According to the study of doping limits (r2SCAN+rVV10, against HSE06's band edges), tungsten molybdenum telluride (WMoTe$_{4}$) (Cm) has an E$_{CBM}$ − E$_{pin}$ for n-type doping of -0.54 eV. At the the study of doping limits (r2SCAN, against HSE06's band edges) level, potassium lithium titanium oxide (K$_{2}$Li$_{2}$TiO$_{4}$) (P2$_{1}$/c) shows an E$_{CBM}$ − E$_{pin}$ for n-type doping of 1.06 eV.